First-principles data

When cubic InAl₃Sb₄ (P4̄3m) is calculated with PBEsol, with the gap widened to HSE06's, the electronic part of the relative permittivity after widening the bandgap to that of HSE06 is 11.1 and the static permittivity ε_s (HSE06-corrected band gap) is 12.6. We ran PBEsol, with the gap widened to HSE06's on tetragonal CuBTe₂ (I4̄2d) (carriers: holes) and found that its electronic part of the relative permittivity after widening the bandgap to that of HSE06 is 10.6 and its static permittivity ε_s (HSE06-corrected band gap) is 11.0. We ran PBEsol, with the gap widened to HSE06's on tetragonal CuAlTe₂ (copper aluminum telluride) (I4̄2d) and found that its electronic part of the relative permittivity after widening the bandgap to that of HSE06 is 8.0 and its static permittivity ε_s (HSE06-corrected band gap) is 9.5. When ZnGa2GeAs4 (I-42m) (carriers: electrons) is calculated with PBEsol, with the gap widened to HSE06's, the electronic part of the relative permittivity after widening the bandgap to that of HSE06 is 11.6 and the static permittivity ε_s (HSE06-corrected band gap) is 13.4.